Simulation summary

r2SCAN+rVV10 predicts that Pm-3m Ti3AlN(110) on P42/mnm MnF2(100) (remark: this method failed a lab check: work of separation) has an ideal work of separation of 2.19 J m-2.
r2SCAN+rVV10 predicts that the monoclinic TaAs2 (20-1)/trigonal Ta2C (0001) interface has an ideal work of separation of 3.87 J m-2, a minimum atom–atom distance between film and substrate of 2.47 angstrom and a contact potential of 0.156 eV.
r²SCAN predicts that Mg1 Ni16 Sr2 (space group No. 160) has a bulk modulus B0 of 133 GPa.
r2SCAN+rVV10 with HSE06 band edges gives MgBr2/HfSe2 bilayer (remark: this method failed a lab check: barrier for holes) a valence band offset (HfSe2 relative to MgBr2) of 2.15 eV.
r2SCAN+rVV10 with HSE06 band edges gives the cubic AlP (110)/orthorhombic perovskite NaMgF3 (001) interface a valence band offset (AlP relative to NaMgF3) of 5.84 eV and a conduction band offset (AlP relative to NaMgF3) of -1.50 eV.
r2SCAN+rVV10 gives Cmc21 Rb2Se3(110) on F-43m GaAs(111)A, fit 3 a minimum atom–atom distance between film and substrate of 2.39 angstrom and an interfacial dipole of -0.959 eV.
r2SCAN+rVV10 with HSE06 band edges predicts that BiOBr on ZrS2 (remark: this method failed a lab check: barrier for holes) has a valence band offset (ZrS2 relative to BiOBr) of 0.924 eV.
r2SCAN+rVV10 predicts that the tetragonal TiAl3 (101)/ε-ZnO2H2 (001) interface (remark: this method failed a lab check: work of separation) has an ideal work of separation of 1.99 J m-2.